* Ru(0001) (clean surface), inhibitor layer of chlorotrimethylsilane (bound by SiMe3Cl → SiC3H8Cl* + ½ H2), 1.57 nm² periodic slab model: rev-vdW-DF2//r2SCAN+rVV10 (remark: r2SCAN+rVV10 missed its lab check on layers' densities and losses; a denser layer of further products may form; a molecule has in effect broken; another form might fill its gaps) coverage at saturation, defined by site exhaustion or by further molecules gaining over 0.7 eV less than the first 1.9 molecules per nm²
* pristine (100) surface of TiN, inhibitor layer of isopropanol (bound by iPrOH → C3H7O* + ½ H2), 1.78 nm² periodic slab model: r2SCAN+rVV10 (remark: this method missed its lab check on layers' densities and losses; its electronic state is in doubt) coverage at saturation, defined by site exhaustion or by further molecules gaining over 1.0 eV less than the first 5.0 molecules per nm²